First-principles data

fluorine-functionalized amorphous HfO₂ at a coverage of 6.7 F/nm², reaction [C4H9S]* + Ru(tmm)(CO)3 → [C4H9S]Ru(tmm)(CO)2* + CO (Ru(tmm)(CO)3 = tricarbonyl(trimethylenemethane)ruthenium) at a full inhibitor layer of butanethiol (bound by BuSH + F* → C4H9S* + HF; 4.2 per nm²), less one molecule per cell,, 1.19 nm² cell
functional: r2SCAN+rVV10
remark: not checked against measurements; an unconfirmed saddle; one patch of a glass that a learned potential made; the slab has a lower form
transition-state energy relative to the separated reactants: 1.23 eV
ΔE‡ (from the adsorbed state): 2.00 eV

bare TaN(100) (cubic, distorted), reaction MoO2Cl2 → MoO2Cl* + Cl* at a full inhibitor layer of aniline (bound by aniline → C6H6N* + ½ H2; 3.9 per nm²), 1.54 nm² cell
functional: r2SCAN+rVV10
remark: not checked against measurements; a surface atom is drawn up, over an unknown barrier; from a constrained structure, not a true saddle; its electronic state is in doubt; the ideal slab's distortion is peculiar to this cell; the top may be a constrained point on the way into the layer
transition-state energy relative to the separated reactants: -0.76 eV
transition-state destabilization by the inhibitor (positive if raised), inhibited minus uninhibited surface at their respective best sites: 5.16 eV

bare Cu(111) slab, reaction Ru(chd)(CO)3 → Ru(CO)3* + chd* (Ru(chd)(CO)3 = tricarbonyl(1,3-cyclohexadiene)ruthenium) at a full inhibitor layer of acetylacetone (enol) (bound by Hacac → C5H7O2* + ½ H2; 2.7 per nm²), 1.48 nm² cell
functional: rev-vdW-DF2//r2SCAN+rVV10
remark: not checked against measurements; from a constrained structure, not a true saddle; the inhibitors move aside, over an unknown barrier
transition-state energy relative to the separated reactants: 0.67 eV
ΔE‡ (from the adsorbed state): 0.83 eV
transition-state destabilization by the inhibitor (positive if raised), inhibited minus uninhibited surface at their respective best sites: 1.19 eV

bare Ru(0001), reaction Hf(NMe2)4 → C8H23HfN4* + H* (by C-H scission; Hf(NMe2)4 = tetrakis(dimethylamido)hafnium) at a full inhibitor layer of diethyl disulfide (bound by Et2S2 → 2 C2H5S*; 2.5 per nm²), 1.57 nm² cell
functional: optB88-vdW//r2SCAN+rVV10
remark: not checked against measurements; the inhibitors move aside, over an unknown barrier
transition-state energy relative to the separated reactants: 0.36 eV
ΔE‡ (from the adsorbed state): 1.24 eV
transition-state destabilization by the inhibitor (positive if raised), inhibited minus uninhibited surface at their respective best sites: 3.08 eV
ΔE_r for forming the adsorbed products from the non-interacting reactants: 0.15 eV

wurtzite CoO(0001) with 5.7 bridging OH per nm² (a model of cobalt's native oxide), reaction C3H9Si* + H2 → C3H10Si + H* at a full inhibitor layer of (dimethylamino)trimethylsilane (bound by SiMe3(NMe2) + H* → SiC3H9* + C2H7N; 2.8 per nm²), 1.40 nm² cell
functional: HSE06-D3(BJ)//r2SCAN+rVV10
remark: r2SCAN+rVV10 missed its lab check on layers' densities and losses
transition-state energy relative to the separated reactants: 1.40 eV
max ΔE‡ from a minimum on the path: 1.36 eV
ΔE_r for forming the adsorbed products from the non-interacting reactants: 0.94 eV
reaction energy from the separated reactants to the separated products: 1.77 eV
desorption energy of the gaseous by-product: 0.83 eV

bare W(110) slab, reaction [C6H5N]H* + Hf(OiPr)4 → [C6H5N]Hf(OiPr)3* + iPrOH (Hf(OiPr)4 = tetraisopropoxohafnium) at a full inhibitor layer of aniline (bound by aniline → C6H6N* + ½ H2; 2.7 per nm²), 1.48 nm² cell
functional: r2SCAN+rVV10
remark: not checked against measurements; an unconfirmed saddle
transition-state energy relative to the separated reactants: -0.40 eV
ΔE‡ (from the adsorbed state): 0.97 eV

amorphous Si3N4 with 4.3 NH2 and 4.3 NH per nm², carrying the product of N-H* + MoCp2H2 → N-MoH2(C5H5)* + CpH, reaction MoH2(C5H5)* + H2 → MoH3* + CpH, 1.16 nm² cell
functional: r2SCAN+rVV10
remark: not checked against measurements; a lower path may exist; its edge-sharing tetrahedra may be unusually reactive; one patch of a glass that a learned potential made; the slab has a lower form
transition-state energy relative to the separated reactants: 0.39 eV

clean NiSi(010) (Pnma setting, b the shortest axis), reaction MoCl5 → MoCl4* + Cl* at a full inhibitor layer of butanethiol (bound by BuSH → C4H9S* + H*; 4.4 per nm²), less one molecule per cell,, 1.13 nm² cell
functional: optB88-vdW//r2SCAN+rVV10
remark: not checked against measurements; an unconfirmed saddle; the reference layer relaxed to a lower form; the slab has a lower form
transition-state energy relative to the separated reactants: -1.57 eV
ΔE‡ (from the adsorbed state): 0.16 eV